| formula | symmetry | case | method | Seebeck coefficient S at T = 300 K and doping concentration 1e+18 cm⁻³ [μV/K] | Seebeck coefficient S at T = 300 K and doping concentration 1e+19 cm⁻³ [μV/K] | Seebeck coefficient S at T = 300 K and doping concentration 1e+20 cm⁻³ [μV/K] |
|---|---|---|---|---|---|---|
| HgAs2O6 | P-31m | electrons | HSE06 with spin–orbit coupling | -313 | -136 | -35 |